{"formula": "bixbyite In2O3", "sg": "Ia-3", "case": "Ga on In's site, charge +1, spin 1/2, on the In site with 6 O at a mean 2.18 Å, about C1 symmetry", "xc": "r²SCAN on HSE06 geometries", "net spin on all the Ga atoms [electrons]": -0.01, "net spin on all the In atoms [electrons]": -0.03, "net spin on all the O atoms [electrons]": 1.03}
{"formula": "an isolated pair of neutral H and Kr atoms", "case": "lowest electronic state found, classical scattering by the repulsive part of the potential, by centre-of-mass energy", "xc": "scalar-relativistic r²SCAN", "remark": "not checked against measurements", "momentum-transfer cross section (at 100 eV) [Å²]": 1.01, "momentum-transfer cross section (at 300 eV) [Å²]": 0.433, "momentum-transfer cross section (at 1000 eV) [Å²]": 0.146, "momentum-transfer cross section (at 3000 eV) [Å²]": 0.0465}
{"formula": "GaN (space group P63mc) with 2.08% Be occupancy of the Ga sites (9.2×10²⁰ Be atoms per cm³)", "case": "periodic neutral impurities, r2SCAN lattice of the undoped host, spin-orbit coupling neglected", "xc": "TASK on r²SCAN geometries", "remark": "not checked against measurements", "shift of the valence band edge on doping (aligned at the host's cores) [eV]": 0.061, "spectral weight kept by the valence band edge [%]": 97, "share of the valence band edge on Be [%]": 0.3, "shift of the conduction band edge on doping (aligned at the host's cores) [eV]": 0.068, "spectral weight kept by the conduction band edge [%]": 100, "share of the conduction band edge on Be [%]": 0.3}
{"formula": "zinc-blende GaP", "sg": "F-43m", "case": "Zn on Ga's site, charge -1, no free-carrier scattering, 1e20 defects/cm³", "xc": "HSE06 (partly with r²SCAN force constants) + T-matrix and Boltzmann transport", "remark": "the same calculation in r2SCAN missed its lab check on dopants that give free carriers; the defect's scattering is probably a little low", "lattice thermal conductivity at 300 K (free paths limited by boundaries to 20 nm) [W/(m K)]": 7.90, "lattice thermal conductivity at 300 K (free paths limited by boundaries to 100 nm) [W/(m K)]": 20.9, "lattice thermal conductivity at 300 K (free paths limited by boundaries to 1000 nm) [W/(m K)]": 53.0}
{"formula": "an O vacancy near the interface of amorphous Al2O3 on amorphous InGaZn4O7", "case": "0.4 Å into the amorphous Al2O3 from interface 2, at a site bonded to 2 Al + 1 In", "xc": "HSE06", "remark": "one site in one model", "net spin moment (charge state +1) [μB]": 1, "shortest distance across the vacancy, Al-In (charge state +1) [Å]": 3.38, "largest Hirshfeld spin of one atom, on In (charge state +1) [μB]": 0.31}
{"formula": "CF₄ on the TiN(111) surface with a full monolayer of O substituting for the next N layer", "case": "adsorbed as the whole molecule, 1.08 per square nanometre", "xc": "r²SCAN+rVV10", "remark": "an idealized termination", "shortest nonbonded distance from adsorbate F to surface Ti [Å]": 3.64, "largest change in C-F bond length on adsorption [Å]": 0.001}
{"formula": "MgO with a hydroxylated (111) face carrying bridging OH at an areal density of 13.1 nm⁻²", "case": "Al atom (bonded to 3 C, and to O of the surface) of intact adsorbed AlMe3, θ = 1.09 nm⁻²", "xc": "r²SCAN ΔSCF on r²SCAN+rVV10 geometries", "remark": "not checked against measurements", "core-level Al 2p3/2 binding-energy shift (relative to Al bonded to 3 C in gaseous AlMe3) [eV]": -3.80, "initial-state part of the Al 2p3/2 shift (relative to Al bonded to 3 C in gaseous AlMe3) [eV]": -2.71, "final-state (screening) part of the Al 2p3/2 shift (relative to Al bonded to 3 C in gaseous AlMe3) [eV]": -1.09}
{"formula": "La on Si's site in a stack of amorphous SiO2 between Mo(110) electrodes with 1.8 more O per nm²", "case": "3.9 Å from the electrode's outer plane at interface 1, in the amorphous SiO2, at a site bonded to 4 O, 8.9×10¹³ per cm²", "xc": "PBEsol", "remark": "one site in one model; the defect moves or rebonds away from this site; includes a wider rearrangement of the stack; not checked against measurements", "formation energy at the electrode's Fermi level (against double hcp La and Si) [eV]": -3.68}
{"formula": "RuCp2 adsorbed on chlorinated rutile TiO2(110), with 2.6 terminal Cl and 2.6 bridging Cl per nm²", "case": "adsorbed as the whole molecule, 0.87 per square nanometre", "xc": "r²SCAN+rVV10", "remark": "the gap nearly closes, so it's sensitive to the cell and method", "shortest bond from adsorbate C to surface Ti [Å]": 2.81, "largest change in Ru-C bond length on adsorption [Å]": -0.022, "largest change in C-C bond length on adsorption [Å]": 0.010}
{"formula": "4H-SiC", "sg": "P63mc", "case": "vacancy of Si next to interstitial O, in its lowest form at each charge", "xc": "DD-r²SCAN", "remark": "not checked against measurements", "lowest principal value of the elastic dipole (positive if it expands the crystal) (charge -1, Fermi level at the valence band top) [eV]": -14.7, "middle principal value of the elastic dipole (positive if it expands the crystal) (charge -1, Fermi level at the valence band top) [eV]": 6.5, "highest principal value of the elastic dipole (positive if it expands the crystal) (charge -1, Fermi level at the valence band top) [eV]": 14.4}
{"formula": "an extra La atom in amorphous SiOCN with 11% H", "case": "charge +1, Fermi level at mid-gap, mean over cells' lowest sites", "xc": "DD-PBE0 on r²SCAN geometries", "remark": "not checked against measurements; the glass is a bond-switching model", "solution energy (against a free La atom) [eV]": -6.29}
{"formula": "amorphous mixed oxide of indium, gallium and zinc in the atomic proportions 2:3:1", "case": "O atom (bonded to 1 In, 1 Ga and 1 Zn; 3.93 Å from the defect) at an O vacancy holding two H (charge +2; as one H on metal and a hydroxyl; the missing O was bonded to 1 In and 2 Ga; nearest metals Ga at 2.0 Å, In at 2.0 Å, Ga at 2.5 Å, Zn at 3.5 Å and Ga at 3.5 Å)", "xc": "HSE06 on r²SCAN geometries", "remark": "such values missed their lab check; a learned potential made the glass", "quadrupole coupling C_Q of ¹⁷O [MHz]": 6.10}
{"formula": "amorphous InGaZnO4 of low density (5.24 g/cm³)", "case": "Zn atom (bonded to 4 O at 1.96 to 2.08 Å), defect-free, quenched sample 8", "xc": "LAK on r²SCAN geometries", "remark": "such values missed their lab check; a learned potential made the glass", "quadrupole coupling C_Q of ⁶⁷Zn [MHz]": 23.9}
{"formula": "hydroxylated wurtzite ZnO(0001) with 5.6 bridging OH per nm², after adsorbing 0.9 HF per nm²", "case": "surface area of 1.08 nm² per cell", "xc": "r²SCAN+rVV10", "remark": "a rebuilt layer, which a real surface needn't reach; from a provisional projection; the polar slab has an unscreened field", "mean ICOHP of the intact back bonds to O before the modification (surface Zn bonded to 1 F of the added atoms) [eV]": -1.81, "mean ICOHP of the intact back bonds to O after the modification (surface Zn bonded to 1 F of the added atoms) [eV]": -1.82}
{"formula": "HCN adsorbed on the Mo/N-terminated (001) surface of β-Mo₂N", "xc": "detailed balance with unit sticking on RPBE//rev-vdW-DF2", "remark": "the same calculation in rev-vdW-DF2 missed its lab check on binding energies", "log10 of the desorption rate constant in s⁻¹ (200 °C)": 1.0, "log10 of the desorption rate constant in s⁻¹ (300 °C)": 3.7, "log10 of the desorption rate constant in s⁻¹ (400 °C)": 5.6}
{"formula": "one vanadium atom on a free-standing, defect-free graphene sheet", "xc": "rev-vdW-DF2 on r²SCAN+rVV10 geometries", "remark": "the same calculation in r2SCAN+rVV10 missed its lab check", "binding energy (at its deepest site, against the free atom, positive if bound) [eV]": 1.26, "energy relative to the free atom (at the transition state for passing through) [eV]": 4.90}
{"formula": "solid Sn(S2CNEt2)2(Me)2", "case": "crystal of discrete molecules packed in C2/c, 6 f.u. in the primitive cell", "xc": "r²SCAN+rVV10//rev-vdW-DF2", "remark": "the same calculation in rev-vdW-DF2 missed its lab check on differences between like compounds", "static sublimation energy (no vibrations) [kJ/mol]": 148.6, "sublimation enthalpy at 298 K [kJ/mol]": 145.0}
{"formula": "zinc-blende gallium antimonide", "case": "Ge on the Sb site, q = -1, without phonon-carrier scattering", "xc": "r²SCAN + T-matrix and Boltzmann transport", "remark": "this method missed its lab check on dopants that give free carriers; the defect's scattering is probably a little low", "threshold defect concentration (lowering the lattice thermal conductivity at 300 K by 10%) [cm⁻³]": 6.6e+19, "threshold defect concentration (lowering the lattice thermal conductivity at 300 K by 50%) [cm⁻³]": 9.1e+20}
{"formula": "HCHO over Ir(111) partly covered by a (2×2) O adlayer of one-quarter monolayer in fcc threefold hollows", "case": "adsorbed as the whole molecule, 0.98 per square nanometre", "xc": "RPBE", "remark": "not checked against measurements; at best metastable, as a reacted form is lower in r2SCAN+rVV10", "adsorption energy (negative if bound) [eV]": 0.01}
{"formula": "β-Si3N4", "sg": "P63/m", "case": "interstitial Ta, charge +2, spin 3/2, about S6 symmetry, nucleus: Si with 4 N at 1.72 to 1.74 Å, 4.55 Å from the atom with the most spin, mean of 6 alike", "xc": "HSE06", "net spin on the atom (in its Voronoi cell) [electrons]": 0.002, "net d spin on the atom (in its PAW sphere) [electrons]": 0.001}
{"formula": "GaN (wurtzite), Gd content 33.3% of cation sites", "case": "(0001) film, ε_xx = ε_yy = +3%, single SQS cell (Ga₃₂Gd₁₆N₄₈)", "xc": "r²SCAN+rVV10", "density [g/cm³]": 6.778, "effective polar phonon frequency (perpendicular to c) [cm-1]": 432, "effective polar phonon frequency (along c) [cm-1]": 365}
{"formula": "the first intermediate in the aqueous cleavage of the Si-O bond of Si(OH)3-OAl(OH)2(H2O) (a cluster model of a silicate of Al) by HF2⁻", "case": "3 further explicit waters, etchant at 1 mol/L, associative path; at this point: adduct", "xc": "ωB97M-V/SMD//B3LYP-D4", "Si-O Wiberg bond order (bond to the leaving group)": 0.75, "intrinsic atomic orbital charge on the central Si [e]": 1.90, "intrinsic atomic orbital charge on the leaving O [e]": -1.08, "Si-F Wiberg bond order (new bond)": 0.41}
{"formula": "α-cristobalite SiO2(101) with 4.9 F per nm²", "case": "etch step (*O)2SiF2 + HF(g) + H2O(g) → (*O)SiF3 + *OH + H2O(g) (HF breaking the Si-O back bond, with H2O as the proton's relay; once the site has reacted with 1 HF), 1.63 nm² cell", "xc": "transition-state theory on rev-vdW-DF2//r²SCAN+rVV10", "remark": "r2SCAN+rVV10 missed its lab check on barriers", "log10 of the rate constant of crossing the barrier in s⁻¹ (from the adsorbed state, 25 °C)": 0.4, "log10 of the rate constant of crossing the barrier in s⁻¹ (from the adsorbed state, 250 °C)": 4.6, "log10 of the rate constant of crossing the barrier in s⁻¹ (from the adsorbed state, 600 °C)": 6.8}
{"formula": "amorphous InZnO_x (In/Zn = 5/1)", "case": "O atom (bonded to 3 In; 3.50 Å from the defect) at an O vacancy (charge +2; the missing O was bonded to 2 In and 1 Zn; nearest metals In at 1.9 Å, Zn at 2.0 Å, In at 2.2 Å, In at 3.0 Å and In at 3.2 Å)", "xc": "r2SCAN", "remark": "such values missed their lab check; a learned potential made the glass; the structure isn't a minimum in HSE06", "quadrupole coupling C_Q of ¹⁷O [MHz]": 4.97, "field-gradient asymmetry η": 0.35}
{"formula": "hydrogenation of the surface acac ligand to Hacac* by HCOOH*, leaving HCOO*, on Mo(111)", "case": "Hacac: acetylacetone (enol), acac: acetylacetonate", "xc": "harmonic transition-state theory on optB88-vdW//rev-vdW-DF2", "remark": "the same calculation in rev-vdW-DF2 missed its lab check on barriers", "log10 of the forward rate constant in s⁻¹ (200 °C, per site at unit coverages)": 5.3, "log10 of the forward rate constant in s⁻¹ (300 °C, per site at unit coverages)": 6.6, "log10 of the forward rate constant in s⁻¹ (400 °C, per site at unit coverages)": 7.4, "log10 of the backward rate constant in s⁻¹ (300 °C, per site at unit coverages)": 6.9}
{"formula": "OSG network (SiCOH) of composition Si₂₂C₂₂O₃₃H₆₆ with as many CH3 groups as silicon atoms", "case": "one Xe atom, site of lowest insertion energy in one supercell, nearest atom of the unperturbed glass 2.68 Å from its center, tightest contact Xe–H 3.07 Å, thermal motion neglected", "xc": "r²SCAN+rVV10", "remark": "the glass is a bond-switching model", "Bader charge of Xe [e]": 0.03, "largest displacement of an atom of the glass [Å]": 0.65, "strain energy of the glass [eV]": 0.04}
{"formula": "gas-phase reaction Hf(CH3O)3Cp + SiH(OSiH3)3 → Hf(Si(OSiH3)3)(CH3O)2Cp + CH3OH", "case": "second reactant: a molecular model of a hydride; surface modeled: silica", "xc": "r²SCAN-D4//ωB97X-D3(BJ)", "remark": "not checked against measurements; the saddle lies below the separated products", "activation enthalpy at 298 K (from separated reactants, singlet path) [kJ/mol]": 136.9}
{"formula": "single Ru adatom on W(110) with 0.25 ML Mn substituted into the top layer", "xc": "transition-state theory on r²SCAN+rVV10 with PBEsol's prefactor", "remark": "not checked against measurements; the added element's arrangement is assumed", "rate per path of hopping in the easiest direction (25 °C) [s⁻¹]": 3.1e-06, "rate per path of hopping in the easiest direction (100 °C) [s⁻¹]": 0.011, "rate per path of hopping in the easiest direction (250 °C) [s⁻¹]": 130, "rate per path of hopping in the easiest direction (400 °C) [s⁻¹]": 23000}
{"formula": "cubic Sc2O3", "sg": "Ia-3", "xc": "RPBE//rev-vdW-DF2", "remark": "not checked against measurements", "harmonic free energy of formation at 200 °C (from solid Sc and O2 gas at 1 bar) [eV/atom]": -3.060, "harmonic free energy of formation at 300 °C (from solid Sc and O2 gas at 1 bar) [eV/atom]": -3.001, "harmonic free energy of formation at 400 °C (from solid Sc and O2 gas at 1 bar) [eV/atom]": -2.942}
{"formula": "the gas-phase reaction SiH3(OEt) → SiH2(OEt) + H", "xc": "a collision-limit estimate on ωB97M-V//PBE0-D3(BJ)", "remark": "not checked against measurements", "log10 of an upper bound on the high-pressure rate constant in s⁻¹ (200 °C)": -25.9, "log10 of an upper bound on the high-pressure rate constant in s⁻¹ (300 °C)": -18.3, "log10 of an upper bound on the high-pressure rate constant in s⁻¹ (400 °C)": -13.0}
{"formula": "ZB gallium arsenide", "case": "H interstitial next to a Ga vacancy, charge 0, spin 1, about Cs symmetry, nucleus: Ga with 4 As at 2.45 to 2.47 Å, 2.45 Å from the atom with the most spin, mean of 2 alike", "xc": "PBEsol on HSE06 geometries", "remark": "the ground state is unsure; not a gapped ground state in this method", "net spin on the atom (in its Voronoi cell) [electrons]": 0.022}
{"formula": "amorphous mixed oxide of indium, gallium and zinc in the atomic proportions 2:1:1", "case": "In atom (bonded to 5 O; 2.85 Å from the defect) at interstitial H (charge -1; as a hydroxyl; nearest metals Zn at 2.4 Å, Zn at 2.5 Å, In at 2.6 Å, In at 2.8 Å and In at 3.0 Å)", "xc": "LAK on r²SCAN geometries", "remark": "such values missed their lab check, which had only other elements; a learned potential made the glass; metals trap two of the electrons, and in HSE06 such forms are almost never as stable as charge +1", "quadrupole coupling C_Q of ¹¹⁵In [MHz]": 124}